Calculated properties

| compound | space group | functional | lowest optical-branch frequency at the BZ center (negative for an imaginary mode) [cm-1] |
|---|---|---|---|
| tetragonal Sr4PBiO | I4mm, No. 107 | r²SCAN | 57.85 |